First-principles data

Calculations on an O atom (bonded to 1 In and 3 Ga; 3.66 Å from the defect) at an O vacancy (charge 0; the missing O was bonded to 1 In, 1 Ga and 2 Zn; nearest metals Zn at 2.1 Å, Ga at 2.2 Å, In at 2.3 Å, Zn at 2.4 Å and Zn at 3.0 Å) in a-InGaZnO4 (low density, 4.75 g/cc) with LAK on r2SCAN geometries (remark: such values missed their lab check; a learned potential made the glass) yield a quadrupole coupling C_Q of ¹⁷O of 4.70 MHz.